First-principles data

the reaction MoOCl4* + Al* → MoOCl3* + AlCl* on Mo(110); harmonic transition-state theory on r2SCAN+rVV10//rev-vdW-DF2 (remark: the same calculation in rev-vdW-DF2 missed its lab check on barriers; the barrier may be too low, as DFT didn't follow the whole path; no saddle was found on the path); log₁₀(k1/s⁻¹), forward step, per site with θ = 1 for each adsorbed reactant, T = 200 °C 11.1; log₁₀(k1/s⁻¹), forward step, per site with θ = 1 for each adsorbed reactant, T = 300 °C 11.5; log₁₀(k1/s⁻¹), forward step, per site with θ = 1 for each adsorbed reactant, T = 400 °C 11.8; log10 of the reverse reaction rate per site in s⁻¹ at unit coverages and 300 °C 4.4